Computed values

At the r²SCAN+SOC level, the (11$\bar{2}$0) face of CdHgMg$_2$Se$_4$ [P3m1, trigonal] (t$_{film}$ = 10.7 Å) (remark: doubtful: it includes the strain energy of another functional's geometry) shows a surface energy σ of 0.4 J/m^2. At the SOGGA level, the (11$\bar{2}$0) face of Cd$_2$S$_2$SeSn [P3m1, trigonal] (t$_{film}$ = 9.9 Å) (remark: doubtful: it includes the strain energy of another functional's geometry) shows a surface energy σ of 0.5 J/m^2. According to MACE-MPA-0 (machine-learned potential), the (110) face of CdS$_2$Zn [Pmc2$_1$, orthorhombic] (t$_{film}$ = 6.8 Å) has a surface energy σ of 0.3 J/m^2. According to r2SCAN meta-GGA, the (11-20) surface of Hf3N [P6322] (11.0 Å film) has a surface energy σ of 2.8 J/m^2. According to DFT-LDA, the (110) face of HfS$_3$SeSn [Imm2, orthorhombic] (t$_{film}$ = 15.6 Å) (remark: doubtful: it includes the strain energy of another functional's geometry) has a surface energy σ of 0.5 J/m^2. At the DFT (PBEsol) level, the (11$\bar{2}$0) face of AuInSn$_2$ [R3m, rhombohedral] (t$_{film}$ = 8.7 Å) shows a surface energy σ of 0.4 J/m^2. At the HSEsol level, the (10-10) surface of Mg3Pt2PdGa3 [P-62m] (12.0 Å film) (remark: doubtful: it includes the strain energy of another functional's geometry) shows a surface energy σ of 1.4 J/m^2. According to r²SCAN+D3(BJ)-ATM, the (001) face of LaO$_4$V [I4$_1$/a, tetragonal] (t$_{film}$ = 11.9 Å) has a surface energy σ of 0.9 J/m^2. According to HSE06 hybrid DFT, the (100) face of C$_4$MoTa$_4$ [I4/m, tetragonal] (t$_{film}$ = 10.4 Å) (remark: doubtful: it includes the strain energy of another functional's geometry) has a surface energy σ of 2.9 J/m^2. According to DFT (PBEsol), the (110) surface of MnFe2Ni [P4mm] (3.4 Å film) has a surface energy σ of 2.9 J/m^2. According to OFR2, the (001) face of Ni$_3$P [Cmcm, orthorhombic] (t$_{film}$ = 16.4 Å) (remark: doubtful: it includes the strain energy of another functional's geometry) has a surface energy σ of 2.1 J/m^2. According to DFT (PBEsol), the (001) surface of WCrB [Pnma] (10.6 Å film) has a surface energy σ of 3.9 J/m^2. At the DFT (PBEsol) level, the (100) face of F$_5$NaORb$_2$Zr [I4mm, tetragonal] (t$_{film}$ = 9.2 Å) shows a surface energy σ of 0.3 J/m^2. According to r2SCAN meta-GGA, the (110) face of RuSnTiV [F$\bar{4}$3m, cubic] (t$_{film}$ = 11.1 Å) has a surface energy σ of 2.0 J/m^2. At the vdW-DF3-opt2 level, the (110) surface of MgPtAs [F-43m] (10.7 Å film) (remark: doubtful: it includes the strain energy of another functional's geometry) shows a surface energy σ of 1.0 J/m^2. At the PET-OMat-S+D3(BJ) (machine-learned potential) level, the (010) face of Al$_2$As$_3$B [Imm2, orthorhombic] (t$_{film}$ = 17.1 Å) shows a surface energy σ of 1.2 J/m^2. At the PET-OMAD-S (machine-learned potential) level, the (110) face of Ge$_3$Lu$_3$Ru$_2$ [Cmcm, orthorhombic] (t$_{film}$ = 7.8 Å) shows a surface energy σ of 1.6 J/m^2. According to MS0, the (100) face of AuLiS$_2$ [C2/m, monoclinic] (t$_{film}$ = 6.7 Å) has a surface energy σ of 0.2 J/m^2. According to r2SCAN meta-GGA, the (010) face of Ga$_2$InP$_2$Sb [Imm2, orthorhombic] (t$_{film}$ = 4.1 Å) has a surface energy σ of 0.5 J/m^2. At the PET-MAD-S 1.6+D3(BJ) (machine-learned potential) level, the (11-20) surface of SrIn2N2 [P63/mmc] (7.0 Å film) shows a surface energy σ of 1.2 J/m^2. At the vdW-DF3-opt2 level, the (001) face of BiGeY [Cmcm, orthorhombic] (t$_{film}$ = 12.4 Å) (remark: doubtful: it includes the strain energy of another functional's geometry) shows a surface energy σ of 0.8 J/m^2. At the r2SCAN meta-GGA level, the (11-20) surface of RbMnVBr6 [P312] (6.7 Å film) (remark: doubtful: the reference from which the result counts may be unsound) shows a surface energy σ of 0.1 J/m^2. At the r²SCAN+rVV10 level, the (11-20) surface of KBiSSe [R3m] (6.2 Å film) shows a surface energy σ of 0.6 J/m^2. At the N12 level, the (100) surface of HfCo2Al5 [I4/mmm] (9.8 Å film) (remark: doubtful: it includes the strain energy of another functional's geometry) shows a surface energy σ of 2.3 J/m^2. At the N12 level, the (010) face of R-Nb$_2$O$_5$ [C2/m, monoclinic] (t$_{film}$ = 9.6 Å) (remark: doubtful: it includes the strain energy of another functional's geometry) shows a surface energy σ of 0.7 J/m^2. At the r2SCAN meta-GGA level, the (110) face of AlPd$_2$SbZr$_2$ [I$\bar{4}$2d, tetragonal] (t$_{film}$ = 6.6 Å) shows a surface energy σ of 1.8 J/m^2. At the HSE06 hybrid DFT level, the (010) face of CSi$_5$Sn$_2$ [Cm, monoclinic] (t$_{film}$ = 5.8 Å) (remark: doubtful: it includes the strain energy of another functional's geometry) shows a surface energy σ of 1.2 J/m^2. At the BEEF-vdW level, the (10-10) surface of FeCo4Pt [P6/mmm] (13.8 Å film) (remark: doubtful: it includes the strain energy of another functional's geometry) shows a surface energy σ of 2.2 J/m^2. At the HISS level, the (100) surface of AgZn2AlSe4 [I-42m] (5.8 Å film) (remark: doubtful: it includes the strain energy of another functional's geometry) shows a surface energy σ of 0.6 J/m^2. At the HSE06 hybrid DFT level, the (001) face of scheelite-type O$_4$ScV [I4$_1$/a, tetragonal] (t$_{film}$ = 7.9 Å) shows a surface energy σ of 0.5 J/m^2. According to r2SCAN meta-GGA, the (100) face of CoCu$_2$Ni$_3$ [Pmn2$_1$, orthorhombic] (t$_{film}$ = 3.7 Å) has a surface energy σ of 2.2 J/m^2. According to WC, the (001) face of AlCaGa$_2$ [Pnma, orthorhombic] (t$_{film}$ = 11.2 Å) (remark: doubtful: it includes the strain energy of another functional's geometry) has a surface energy σ of 1.0 J/m^2.